DFT results

| formula | space group | system | theory | 4ph share of the total scattering rate of heat-carrying phonons at 600 K (HSE06 phonon BTE) [%] | mean free path above which phonons carry half of the heat at 600 K (Boltzmann transport, HSE06) [nm] |
|---|---|---|---|---|---|
| cubic Mg3NiO4 | Pm-3m | temperature: 600 | HSE06 hybrid DFT | 12.5 | 78.3 |
| huntite-type LaFe3(BO3)4 | - | temperature: 600 | HSE06 hybrid DFT | 24.7 | 3.8 |